DFT results

A S-for-O substitution paired with a W-for-Hf substitution in monoclinic HfO2 (space group P21/c) (charge +1, spin 1/2, on the O site with 4 Hf at a mean 2.20 Å, about C1 symmetry, nucleus: O with 1 W at 1.95 Å and 2 Hf at 2.10 Å, 1.95 Å from the atom with the most spin) was studied in PBEsol on HSE06 geometries (remark: the sign means little, as η is near 1), where its ¹⁷O quadrupole coupling constant equals -1.79 MHz.